Simulation summary

formula, space group, case, functional, remark, result
Sc3BiO6, R32, "R3 ordering, 38% unlike pairs", PBE, -, hole effective mass (harmonic mean over directions) 5.740 m_e
Hf3TiO8, P2/m, at a pressure of 3 GPa, LAK, -, hole effective mass (harmonic mean over directions) 1.982 m_e
KNiPS4, P42/mnm, ε_biax = +2% in the (001) plane, PBEsol, doubtful, hole effective mass (harmonic mean over directions) 4.439 m_e
Bi2Sb2S3Se3, R3m, under uniaxial strain of +0.5% in the [1-100] direction, revPBE+D3, -, hole effective mass (harmonic mean over directions) 0.235 m_e; energy relative to the unstrained structure 0.131 meV atom⁻¹; axial stress under uniaxial loading (tensile positive) 0.313 GPa
MgZnO2, C2/m, "(001) in-plane biaxial strain of +3%, no out-of-plane cell relaxation", r2SCAN, -, hole effective mass (harmonic mean over directions) 1.626 m_e
ZrNBr, Pmmn, ε_biax = -1.6% in the (001) plane, PBE+D3(BJ), -, hole effective mass (harmonic mean over directions) 0.772 m_e; energy relative to the unstrained structure 6.901 meV atom⁻¹; mean biaxial stress (tension positive) -3.195 GPa
K4Cl3Br, R-3m, ε_biax = +1% in the (0001) plane, r2SCAN, -, hole effective mass (harmonic mean over directions) 2.397 m_e; energy relative to the unstrained structure 0.506 meV atom⁻¹; mean biaxial stress (tension positive) 0.248 GPa
HfPtS4, P2/m, ε_biax = -3.6% in the (100) plane, rev-vdW-DF2, -, hole effective mass (harmonic mean over directions) 0.584 m_e; mean biaxial stress (tension positive) -5.789 GPa
Rb2S3, Cmc21, cell parameters taken from K2S3, r2SCAN, doubtful, hole effective mass (harmonic mean over directions) 2.504 m_e
ZrGeSi2O8, C2, -, PW91, doubtful, hole effective mass (harmonic mean over directions) 3.229 m_e
Hf2N2O, C2/c, "-3% biaxial strain in the (001) plane, other dimensions held", PBEsol, doubtful, hole effective mass (harmonic mean over directions) 0.647 m_e
YScAlN3, Imm2, -, PBEsol, -, hole effective mass (harmonic mean over directions) 0.412 m_e
Ga2TeSe, -, isolated sheet, r2SCAN+D3(BJ), -, hole effective mass (harmonic mean over directions) 0.205 m_e
Ba2ZrTiO6, Amm2, +2.25% shear deformation between [010] and [100], LDA, doubtful, hole effective mass (harmonic mean over directions) 1.183 m_e
LuF3, P-3m1, -, PBE, doubtful, hole effective mass (harmonic mean over directions) 2.401 m_e
Zn5S4Se, I-4m2, ε_biax = +1.2% in the (001) plane, mBJ, -, hole effective mass (harmonic mean over directions) 0.550 m_e